Computed values

TM predicts that a Ti-on-Mo substitution (site 3 of 4) in monoclinic W₂Mo₇Pt₃ (Pm, monoclinic) (1 in 14) has a DOS within ~0.4 eV of E_F of 0.861 states/eV per atom.
PBEsol predicts that orthorhombic Si₈CGe₇ (Pmm2, orthorhombic) has a DOS within ~0.4 eV of E_F of 0.094 states/eV per atom.
r2SCAN+rVV10 gives neutral Pd on the Bi site (site 2 of 2) in tetragonal CrPd₁₂Bi₃ (P4/mmm, tetragonal) (32-atom cell) a DOS within ~0.4 eV of E_F of 0.759 states/eV per atom, a DOS spin polarization near E_F of 26.67 %, a M_tot per cell of 7.102 μ_B and a largest atomic spin magnetic moment of 3.581 μ_B.
MS-PBEl predicts that tetragonal ScBiSe (P4/nmm, tetragonal) has a DOS within ~0.4 eV of E_F of 0.513 states/eV per atom.
PBEsol gives a neutral vacancy on the Y sublattice in cubic YCu₃O₄ (Pm3̄n, cubic) (32-atom cell) a DOS within ~0.4 eV of E_F of 0.446 states/eV per atom.
optB88-vdW predicts that a Pd-on-Pt substitution in rhombohedral MgPt₂Zn₂Ga₂ (R3̄m, rhombohedral) (1 in 8) has a DOS within ~0.4 eV of E_F of 0.262 states/eV per atom.
MVS predicts that a Re-on-Si substitution in tetragonal ditantalum silicide (Ta₂Si) (I4/mcm, tetragonal) (1 in 8) has a DOS within ~0.4 eV of E_F of 0.539 states/eV per atom.
SOGGA gives a Mn-on-Cu substitution (next to 10 Cu and 2 Ni) in tetragonal NiCu₈ (I4/mmm, tetragonal) (1 in 24) a DOS within ~0.4 eV of E_F of 0.378 states/eV per atom, a DOS spin polarization near E_F of -3.37 %, a M_tot per cell of 3.93 μ_B and a largest atomic spin magnetic moment of 3.420 μ_B.
r2SCAN gives orthorhombic IrCoZn₆ (Pmm2, orthorhombic) a DOS within ~0.4 eV of E_F of 0.410 states/eV per atom.
r2SCAN+rVV10 gives tetragonal MoPt₆Pd (P4/mmm, tetragonal) a DOS within ~0.4 eV of E_F of 0.914 states/eV per atom.
HISS predicts that CdI2-type titanium ditelluride has a DOS within ~0.4 eV of E_F of 0.233 states/eV per atom.
r2SCAN+rVV10+SOC predicts that neutral H in an interstitial position in monoclinic Hf₃NbV₈ (Cm, monoclinic) (36-atom cell) (remark: doubtful: the cells may differ in a second way, such as a distortion that only some of them made, so their differences needn't come from the stated change) has a DOS within ~0.4 eV of E_F of 1.481 states/eV per atom.
BEEF-vdW predicts that Al substituting for Ni in Ti3Ni (Imm2) (11.1% Al) has a DOS within ~0.4 eV of E_F of 1.220 states/eV per atom.
PBEsol gives BaSr3Au2O (Immm) a DOS within ~0.4 eV of E_F of 0.591 states/eV per atom.
HSE03 gives cubic CaAgCu₄ (F4̄3m, cubic) a DOS within ~0.4 eV of E_F of 0.338 states/eV per atom.
LDA predicts that orthorhombic TiCoGe (Pnma, orthorhombic) has a DOS within ~0.4 eV of E_F of 0.765 states/eV per atom.
HSE06 predicts that a Sc-on-Cu substitution in L10 AuCu (1 in 16) (remark: doubtful: it relaxed to a cell whose proportions differ from the given one's by over 8%) has a DOS within ~0.4 eV of E_F of 0.255 states/eV per atom.
vdW-DF3-opt1 gives a neutral Si vacancy (next to 2 C) in Si3C (Cmcm) (32-atom cell) a DOS within ~0.4 eV of E_F of 0.218 states/eV per atom.
r2SCAN gives an As-on-Ge substitution in trigonal Ca₃IrIn₃Ge₂ (P31m, trigonal) (1 in 6) a DOS within ~0.4 eV of E_F of 0.477 states/eV per atom.
PBEsol gives a neutral vacancy on the Ta sublattice (next to 6 Ge, 7 Ta and 1 V) in orthorhombic Ta₉VGe₆ (Amm2, orthorhombic) (32-atom cell) a DOS within ~0.4 eV of E_F of 0.575 states/eV per atom.
PBEsol predicts that Ni2Cu3Al3 (P-62m) has a DOS within ~0.4 eV of E_F of 0.298 states/eV per atom.
PBEsol gives Sn substituting for Ga (9-fold site) in Hf3Co2Ga4 (P-6) (25% Sn) a DOS within ~0.4 eV of E_F of 0.405 states/eV per atom.
HISS gives a Ni-on-Pt substitution in tetragonal BaMgPt₂In (I4̄m2, tetragonal) (25% Ni) a DOS within ~0.4 eV of E_F of 0.409 states/eV per atom.
r2SCAN+D3(BJ)-ATM predicts that orthorhombic ordered Hf₀.₅Ti₀.₅Si₂ (Pmma, orthorhombic) has a DOS within ~0.4 eV of E_F of 0.244 states/eV per atom.
HSE12s gives a Pt-on-Ru substitution in cubic LaYRu₄ (F4̄3m, cubic) (1 in 16) a DOS within ~0.4 eV of E_F of 0.637 states/eV per atom.
optB86b-vdW predicts that a Ni-on-Pt substitution (next to 4 Mo and 8 Pt) in orthorhombic MoPt₃ (Pmmm, orthorhombic) (16.7% Ni) has a DOS within ~0.4 eV of E_F of 0.870 states/eV per atom.
r2SCAN gives neutral Ti on the Nb site in orthorhombic Ti₂NbAl₃ (Cmmm, orthorhombic) (36-atom cell) a DOS within ~0.4 eV of E_F of 0.658 states/eV per atom.
PBEsol gives a neutral Au-on-Ag antisite in Au4AgZn2Al (R-3m) (32-atom cell) a DOS within ~0.4 eV of E_F of 0.269 states/eV per atom.
HSE06 gives an In-on-Sr substitution in orthorhombic SrCu₂O₃ (Cmmm, orthorhombic) (1 in 6) (remark: doubtful: this method may have relaxed the cell to another structure than the given one) a DOS within ~0.4 eV of E_F of 0.243 states/eV per atom.
PBEsol predicts that BiSbTe3 (C2/m) has a DOS within ~0.4 eV of E_F of 0.280 states/eV per atom.
r2SCAN+rVV10 gives a Pb-on-Ti substitution in L12 TiPt₃ (Pm3̄m, cubic) (1 in 8) (remark: doubtful) a DOS within ~0.4 eV of E_F of 0.556 states/eV per atom.
HSE06 predicts that orthorhombic Cs₂PdAuO₄ (Amm2, orthorhombic) has a DOS within ~0.4 eV of E_F of 0.343 states/eV per atom.